r²SCAN predicts that Sc₃Co₃GaGe₂ [P6̄2m, no. 189] has a magnetization M of 0.00 Bohr magnetons per atom.
r²SCAN gives Ga2Ge [Cmcm] a magnetization M of 0.00 Bohr magnetons per atom.
r2SCAN+rVV10 gives YZn₃GaBi₄ [Pm, no. 6] a magnetization M of 0.00 Bohr magnetons per atom.
r2SCAN+rVV10 predicts that NbTeF2 [P21/m] has a magnetization M of 0.00 Bohr magnetons per atom.
r²SCAN predicts that Li3Y2InF12 [P2/c] has a magnetization M of 0.00 Bohr magnetons per atom.
r2SCAN+rVV10 gives TlBaF₅ [C2/c, no. 15] a magnetization M of 0.00 Bohr magnetons per atom.
r2SCAN+rVV10 gives CoAl2Se4 [P-42m] a magnetization M of 0.00 Bohr magnetons per atom.
r2SCAN+rVV10 gives Rb₃S₂F [R3̄c, no. 167] a magnetization M of 0.00 Bohr magnetons per atom.